Calculated properties

Li5SrMgBi2Sb (R3m) (temperature: 300, mass of: Sb, mass: 209.0) was studied in Boltzmann equation in r2SCAN+rVV10, with Sb's mass set to 209 (remark: relaxed again to a volume 9% larger than its try's), where its mean lattice thermal conductivity at 300 K by the Boltzmann equation in r2SCAN, with one element's mass changed equals 1.73 W/(m K), its lattice thermal conductivity in its best direction at 300 K by the Boltzmann equation in r2SCAN, with one element's mass changed equals 1.93 W/(m K), its lattice thermal conductivity in its worst direction at 300 K by the Boltzmann equation in r2SCAN, with one element's mass changed equals 1.33 W/(m K), its ratio of the best direction's lattice thermal conductivity to the worst's at 300 K by the Boltzmann equation in r2SCAN, with one element's mass changed equals 1.45, its mean lattice thermal conductivity with one isotope of each element at 300 K by the Boltzmann equation in r2SCAN, with one element's mass changed equals 1.74 W/(m K) and its mean width of the phonons, as a share of their frequency, at 300 K by the Boltzmann equation in r2SCAN, with one element's mass changed equals 4.96 %.
Within Boltzmann equation in r2SCAN+rVV10, with Pt's mass set to 96, ordered PtSe$_{1.5}$S$_{0.5}$ (P$\bar{3}$m1) (temperature: 300, mass of: Pt, mass: 96.0) is found to have a mean lattice thermal conductivity at 300 K by the Boltzmann equation in r2SCAN, with one element's mass changed of 41.11 W/(m K), a lattice thermal conductivity in its best direction at 300 K by the Boltzmann equation in r2SCAN, with one element's mass changed of 61.10 W/(m K), a lattice thermal conductivity in its worst direction at 300 K by the Boltzmann equation in r2SCAN, with one element's mass changed of 1.14 W/(m K), a ratio of the best direction's lattice thermal conductivity to the worst's at 300 K by the Boltzmann equation in r2SCAN, with one element's mass changed of 53.74, a mean lattice thermal conductivity with one isotope of each element at 300 K by the Boltzmann equation in r2SCAN, with one element's mass changed of 43.86 W/(m K) and a mean width of the phonons, as a share of their frequency, at 300 K by the Boltzmann equation in r2SCAN, with one element's mass changed of 0.31 %.
zinc-blende CdS (F-43m) (temperature: 300, mass of: S, mass: 79.0) was studied in Boltzmann equation in r2SCAN+rVV10, with S's mass set to 79, where its mean lattice thermal conductivity at 300 K by the Boltzmann equation in r2SCAN, with one element's mass changed equals 9.33 W/(m K), its lattice thermal conductivity in its best direction at 300 K by the Boltzmann equation in r2SCAN, with one element's mass changed equals 9.33 W/(m K), its lattice thermal conductivity in its worst direction at 300 K by the Boltzmann equation in r2SCAN, with one element's mass changed equals 9.33 W/(m K), its ratio of the best direction's lattice thermal conductivity to the worst's at 300 K by the Boltzmann equation in r2SCAN, with one element's mass changed equals 1.00, its mean lattice thermal conductivity with one isotope of each element at 300 K by the Boltzmann equation in r2SCAN, with one element's mass changed equals 9.57 W/(m K) and its mean width of the phonons, as a share of their frequency, at 300 K by the Boltzmann equation in r2SCAN, with one element's mass changed equals 2.34 %.
MgGa12O19 (R-3) (temperature: 300, mass of: Mg, mass: 58.7) was studied in Boltzmann equation in r2SCAN, with Mg's mass set to 58.7, where its mean lattice thermal conductivity at 300 K by the Boltzmann equation in r2SCAN, with one element's mass changed equals 7.37 W/(m K), its lattice thermal conductivity in its best direction at 300 K by the Boltzmann equation in r2SCAN, with one element's mass changed equals 7.80 W/(m K), its lattice thermal conductivity in its worst direction at 300 K by the Boltzmann equation in r2SCAN, with one element's mass changed equals 7.15 W/(m K), its ratio of the best direction's lattice thermal conductivity to the worst's at 300 K by the Boltzmann equation in r2SCAN, with one element's mass changed equals 1.09, its mean lattice thermal conductivity with one isotope of each element at 300 K by the Boltzmann equation in r2SCAN, with one element's mass changed equals 7.40 W/(m K) and its mean width of the phonons, as a share of their frequency, at 300 K by the Boltzmann equation in r2SCAN, with one element's mass changed equals 1.69 %.
Within Boltzmann equation in r2SCAN, with Lu's mass set to 157.2, LuAlO3 (Pnma) (temperature: 300, mass of: Lu, mass: 157.2) is found to have a mean lattice thermal conductivity at 300 K by the Boltzmann equation in r2SCAN, with one element's mass changed of 11.34 W/(m K), a lattice thermal conductivity in its best direction at 300 K by the Boltzmann equation in r2SCAN, with one element's mass changed of 11.95 W/(m K), a lattice thermal conductivity in its worst direction at 300 K by the Boltzmann equation in r2SCAN, with one element's mass changed of 10.50 W/(m K), a ratio of the best direction's lattice thermal conductivity to the worst's at 300 K by the Boltzmann equation in r2SCAN, with one element's mass changed of 1.14, a mean lattice thermal conductivity with one isotope of each element at 300 K by the Boltzmann equation in r2SCAN, with one element's mass changed of 11.37 W/(m K) and a mean width of the phonons, as a share of their frequency, at 300 K by the Boltzmann equation in r2SCAN, with one element's mass changed of 1.42 %.
Within Boltzmann equation in r2SCAN+rVV10, with Se's mass set to 127.6, zinc-blende MgSe (F-43m) (temperature: 300, mass of: Se, mass: 127.6) is found to have a mean lattice thermal conductivity at 300 K by the Boltzmann equation in r2SCAN, with one element's mass changed of 23.20 W/(m K), a lattice thermal conductivity in its best direction at 300 K by the Boltzmann equation in r2SCAN, with one element's mass changed of 23.20 W/(m K), a lattice thermal conductivity in its worst direction at 300 K by the Boltzmann equation in r2SCAN, with one element's mass changed of 23.20 W/(m K), a ratio of the best direction's lattice thermal conductivity to the worst's at 300 K by the Boltzmann equation in r2SCAN, with one element's mass changed of 1.00, a mean lattice thermal conductivity with one isotope of each element at 300 K by the Boltzmann equation in r2SCAN, with one element's mass changed of 25.84 W/(m K) and a mean width of the phonons, as a share of their frequency, at 300 K by the Boltzmann equation in r2SCAN, with one element's mass changed of 0.66 %.
Within Boltzmann equation in r2SCAN, with Cd's mass set to 65.4, Mg2HgCdS4 (I-42m) (temperature: 300, mass of: Cd, mass: 65.4) is found to have a mean lattice thermal conductivity at 300 K by the Boltzmann equation in r2SCAN, with one element's mass changed of 3.50 W/(m K), a lattice thermal conductivity in its best direction at 300 K by the Boltzmann equation in r2SCAN, with one element's mass changed of 4.21 W/(m K), a lattice thermal conductivity in its worst direction at 300 K by the Boltzmann equation in r2SCAN, with one element's mass changed of 2.09 W/(m K), a ratio of the best direction's lattice thermal conductivity to the worst's at 300 K by the Boltzmann equation in r2SCAN, with one element's mass changed of 2.02, a mean lattice thermal conductivity with one isotope of each element at 300 K by the Boltzmann equation in r2SCAN, with one element's mass changed of 3.56 W/(m K) and a mean width of the phonons, as a share of their frequency, at 300 K by the Boltzmann equation in r2SCAN, with one element's mass changed of 2.26 %.
Within Boltzmann equation in r2SCAN, with Be's mass set to 24.3, KBeH$_{3}$ (P6$_{3}$/mmc) (temperature: 300, mass of: Be, mass: 24.3) is found to have a mean lattice thermal conductivity at 300 K by the Boltzmann equation in r2SCAN, with one element's mass changed of 8.01 W/(m K), a lattice thermal conductivity in its best direction at 300 K by the Boltzmann equation in r2SCAN, with one element's mass changed of 15.72 W/(m K), a lattice thermal conductivity in its worst direction at 300 K by the Boltzmann equation in r2SCAN, with one element's mass changed of 4.16 W/(m K), a ratio of the best direction's lattice thermal conductivity to the worst's at 300 K by the Boltzmann equation in r2SCAN, with one element's mass changed of 3.78, a mean lattice thermal conductivity with one isotope of each element at 300 K by the Boltzmann equation in r2SCAN, with one element's mass changed of 8.09 W/(m K) and a mean width of the phonons, as a share of their frequency, at 300 K by the Boltzmann equation in r2SCAN, with one element's mass changed of 4.40 %.